DFT results

Formula	System	Functional	Remark	Cartesian force constant between the bond's two atoms (along the bond) [eV/Å²]	Share of the named motion in the band [%]
AlN(10-10), with one NH2 on each top Al and one H on each top N	band of the C-H stretch of CH3 bonded to N (mixed with the antisymmetric C-H stretch of CH3 bonded to N; the 2nd highest in wavenumber of 3 such; one mode per cell) at the reacting site after the step N-H* + Hf(NMe2)4 → N-Hf(NMe2)3* + HNMe2, 0.9 nm² cell	r2SCAN+rVV10	noisy force constants; the product may have lower forms	27.3	52